Computed values

- hydroxylated (1̄11) surface of monoclinic HfO₂ with 2.3 terminal and 2.3 bridging OH groups per nm², surface Hf atom (bonded to 6 O, and to Se of the adsorbate; 1.8 Å below the adsorbate-free surface's top heavy atom) beside intact adsorbed H2Se, adsorbate coverage of 0.76 per nm²: r2SCAN on r2SCAN+rVV10 geometries (remark: at best metastable, as a reacted form is lower) Bader charge of Hf (ground state) 2.61 e, Bader charge of Hf (with the core hole, counting its charge) 2.72 e